Simulation summary

r2SCAN gives HfCoC2 (P4/nmm) a heat of formation of -0.4 eV per atom.